First-principles data

Crystal; Symmetry; Method; Computed bandgap energy [eV]
rhombohedral Sr2GeI6; R-3m, #166; r2SCAN+D3(BJ); 1.93